V$_{3}$Ta$_{2}$NbC$_{6}$ (P4mm, no. 99) by OFR2 -> ΔH$_{f}$ -0.61 eV atom⁻¹
CdHg4Te5 (R3m) by DFT (r2SCAN) -> volume per atom 35.5 Å^3/atom